With r2SCAN, we obtain for a Ga atom (bonded to 4 O; 3.33 Å from the defect) at an O vacancy holding one H (charge +1; as H on metal; the missing O was bonded to 2 In and 1 Ga; nearest metals Ga at 1.9 Å, In at 2.0 Å, In at 2.4 Å, Ga at 3.3 Å and Zn at 3.4 Å) in non-crystalline InGaZnO₄ formed by cooling at 3 kelvin per picosecond (remark: not checked against measurements; a learned potential made the glass; without the cell's charged background, about 0.2 eV higher per unit of positive charge; with the core hole its sign may differ) an initial-state Ga 1s binding-energy shift (relative to its element's mean in the defect-free film) of 0.10 eV and an initial-state Ga 1s binding-energy shift (relative to the same atom without the defect) of 0.04 eV.